{"compound": "reaction Ru(cymene)(chd)* + O* → Ru(cyclo[C(CH(CH3)2)CHCHC(CH2)CHCH])(chd)* + OH* on Ru(0001) precovered with 7.5 O per nm²", "system": "1.59 nm² cell, chd: 1,3-cyclohexadiene, cymene: p-cymene", "method": "r²SCAN+rVV10//rev-vdW-DF2", "remark": "the same calculation in rev-vdW-DF2 missed its lab check on clean surfaces' barriers; it binds differently on the clean surface; the clean surface's cell may differ in width", "ΔΔE_TS (covered − clean, each vs. gas phase) [eV]": 1.53}